Calculated properties

rVV10 gives RhPdZnAl (P4mm) (+3% uniaxial strain along [110]) a D(E) averaged from about 0.2 eV below to about 0.2 eV above EF of 0.314 states/eV per atom, a ⟨vF⟩ of 5.894 10⁵ m/s, a strain-induced change in total energy of 7.238 meV/atom and a uniaxial stress (+ tensile, − compressive) of 5.548 GPa. PET-OMAD-S (machine-learned potential) predicts that PbSnGe2 (Pmc2_1, #26) ((001) in-plane biaxial strain of +1.6%) has a strain-induced change in total energy of 4.298 meV/atom and a mean in-plane stress σ∥ (positive = tensile) of 1.422 GPa. GGA-PBEsol predicts that Zn2CdMgSe4 (Pmm2, #25) (remark: without LO-TO splitting) has a highest-frequency Γ mode without LO–TO splitting of 318 cm^-1. r2SCAN+rVV10 gives W3Ag (Immm) a D(E) averaged from about 0.2 eV below to about 0.2 eV above EF of 0.625 states/eV per atom and a ⟨vF⟩ of 4.283 10⁵ m/s.